Calculated properties

1. C49 HfSi2 (Cmcm, orthorhombic): r2SCAN+D4 formation energy -0.58 eV per atom
2. LiAuZn2 (Fm-3m, cubic): DFT (r2SCAN) formation energy -0.38 eV per atom
3. Cs2SnSbF (R3m, rhombohedral): r2SCAN+rVV10 formation energy -1.43 eV per atom
4. MoOF3 (Imm2): r2SCAN+U+rVV10 formation energy -2.45 eV per atom
5. AgAuGa2Te4 (Pc, monoclinic): r2SCAN+rVV10 formation energy -0.25 eV per atom
6. ScIr2Al (Fm-3m): DFT (PBEsol) formation energy -0.99 eV per atom
7. Li4IrN2 (P63/mmc, hexagonal): DFT (r2SCAN) formation energy -0.33 eV per atom
8. TlBaPbBiAsF5 (P3m1, trigonal): rev-vdW-DF2 formation energy -2.27 eV per atom
9. TaTcSi (Pnma, orthorhombic): DFT (r2SCAN) formation energy -0.55 eV per atom
10. CaNiSi2O6 (C2/c, monoclinic): r2SCAN+U formation energy -2.88 eV per atom
11. Cr2BeSi3 (P3112, trigonal): DFT (r2SCAN) formation energy -0.17 eV per atom
12. CsNiCuP2 (P4/nmm, tetragonal): DFT (r2SCAN) formation energy -0.40 eV per atom